Ti3Ru4Ir [R-3m] by rev-vdW-DF2 => density of states within about 0.2 eV of the Fermi energy 0.813 states/eV per atom
RbLiZnO₂ [C2/m] by DFT (PBEsol) => K_0 61 GPa